formula & space group & theory & remark & bulk modulus B$_0$ [GPa] & experimental value \\
\hline
Mn$_3$Ni$_3$AsP$_2$ & P$\bar{6}$ & MACE-MPA-0 (machine-learned potential) & - & 120 & - \\
AlTaO4 & C2/m & PBEsol & - & 193 & - \\
In$_2$GaAsSb$_2$ & P3m1 & PET-MAD-S 1.6 (machine-learned potential) & - & 48 & - \\
WSiC$_2$ & Pmn2$_1$ & MACE-MPA-0 (machine-learned potential) & - & 182 & - \\
Ti3CN2 & P-3m1 & PET-OMAD-S (machine-learned potential) & - & 264 & - \\
Mg2SnSiN4 & Pc & PET-OMat-S (machine-learned potential) & - & 139 & - \\
In$_6$P$_4$SbAs & C222 & GFN1-xTB (tight binding) & - & 61 & - \\
TaNbC$_2$ & P$\bar{6}$ & PBE & doubtful: the cell's symmetry or starting geometry may have kept it from a lower structure & 251 & - \\
BiSbI$_6$ & P312 & MACE-MPA-0+D3(BJ) (machine-learned potential) & - & 8 & - \\
CoNiCu & I4mm & EAM (force field) & - & 157 & - \\
BePdF$_6$ & R$\bar{3}$ & PBE & - & 56 & - \\
Cd$_4$SO$_3$ & Pm$\bar{3}$m & PBEsol & - & 120 & - \\
Sn$_3$Ge$_5$ & P$\bar{4}$3m & PBEsol & - & 55 & - \\
rock-salt HfC & Fm-3m & PBE & - & 235 & bulk modulus = 241 GPa (298 K) \\
Al$_2$Ga$_2$SbAs$_3$ & Cmm2 & r2SCAN & - & 68 & - \\
Hg$_3$Zn$_3$TeS$_2$Se$_3$ & P31m & r²SCAN+rVV10 & - & 59 & - \\
Hf$_2$Ta$_3$C$_5$ & I4/mmm & MACE-MPA-0 (machine-learned potential) & - & 339 & - \\
In$_2$TeS & P3m1 & PET-OMat-S+D3(BJ) (machine-learned potential) & - & 28 & - \\
Sc$_6$In$_2$CN & Fm$\bar{3}$m & PBE & - & 102 & - \\
Ta3CoW2Mo3 & R3 & MACE-MPA-0 (machine-learned potential) & - & 262 & - \\
Ag$_2$Nb$_2$N$_3$F$_3$ & C2 & PBEsol & - & 108 & - \\
wurtzite AlP & P63mc & revPBE & - & 80 & AlP (F-43m): bulk modulus = 95 GPa \\
In$_2$Ga$_3$As$_5$ & C2 & MACE-MPA-0 (machine-learned potential) & - & 56 & - \\
Ag6SbAsO8 & P23 & SevenNet-0 (machine-learned potential) & - & 70 & - \\